| crystal | symmetry | functional | conduction-band effective mass [m0] |
|---|---|---|---|
| monoclinic MgMnV4O12 | C2 | r2SCAN+U | 7.30 |
| orthorhombic Rb2LiSb | Cmcm | r2SCAN+rVV10 | 0.20 |
| monoclinic KUSe3S | P2_1/m | r2SCAN+rVV10 | 30.00 |
| Ba2(ClO2)4·7H2O | C2/c | r2SCAN+rVV10 | 7.30 |
| rhombohedral Ca2NiTiO6 | R-3 | r2SCAN+U | 0.57 |
| hexagonal Ca6VN5 | P6_3/mcm | r²SCAN | 1.00 |
| triclinic C7H13ClN2O | P-1 | r2SCAN+rVV10 | 7.80 |
| trigonal PbPdTeO6 | P-31c | r²SCAN | 2.20 |
| triclinic CsTiSe2S | P-1 | r2SCAN+rVV10 | 1.90 |
| Bi2Mo3O12 | P21/c | r²SCAN | 2.60 |
| rhombohedral CsIn2AcBr6 | R3 | r2SCAN+rVV10 | 1.30 |
| orthorhombic CsTeF5 | Pnma | r²SCAN | 1.10 |
| LiHoP4O12 | C2/c | r²SCAN | 0.53 |
| monoclinic Cs2KNpO4 | P2/m | r²SCAN | 1.80 |
| C17H15BrO2S | P-1 | r2SCAN+rVV10 | 14.00 |
| C18H15AlCl3P | P-1 | r2SCAN+rVV10 | 9.40 |
| orthorhombic MgV3O7 | Pnma | r2SCAN+U | 22.00 |
| orthorhombic SrMg14VO16 | Pmmm | r2SCAN+U | 0.36 |
| CuMg5O6 | C2/m | r²SCAN | 13.00 |
| rhombohedral Na2YPuO6 | R3 | r²SCAN | 8.30 |
| triclinic C14H13BrF4N2O | P-1 | r2SCAN+rVV10 | 8.40 |
| Cs2CePu2Se6 | C2/m | r2SCAN+rVV10 | 9.90 |
| rhombohedral YAg3S3 | R-3 | r²SCAN | 0.39 |
| orthorhombic Te2SO7 | Pmn2_1 | r2SCAN+rVV10 | 1.80 |